DFT results

DD-PBE0 gives the molecular O2 interstitial defect in amorphous InZnO (In/Zn = 1/5) (site by a void, relaxed structure for q = 0: triplet O2, r(O–Zn) = 2.34 Å at one end, no O–metal bond at the other) (remark: a learned potential made the glass; not checked against measurements, and a related check on crystals missed; one site in one model; includes a lasting rearrangement of the glass) an effective correlation energy U_eff of 1.55 eV.